Computed values

[ωB97M-V//ωB97X-D3(BJ)] gaseous Cr(CO)4(NMe3), name: tetracarbonyl(trimethylamine)chromium: contribution of chromium 3d atomic orbitals to the molecular orbital holding the excess electron in the relaxed anion = 40 %, contribution of carbon 2p atomic orbitals to the molecular orbital holding the excess electron in the relaxed anion = 33 %, contribution of oxygen 2p atomic orbitals to the molecular orbital holding the excess electron in the relaxed anion = 14 %, contribution of carbon 2s atomic orbitals to the molecular orbital holding the excess electron in the relaxed anion = 4 %, excess-electron MO fraction outside the free atoms' occupied AO shells (optimized anion) = 6 %, root-mean-square orbital radius r_rms of the excess electron (relaxed anion) = 1.9 Å